Simulation summary

formula & symmetry & theory & avg. NN distance at the S site (3 neighbors) [Å] \\
\hline
MoS$_2$ (molybdenum disulphide) & P2$_1$/m & r2SCAN+D3(BJ) & 2.430 \\
VPtS4 & C2/m & PBE+D3(BJ) & 2.387 \\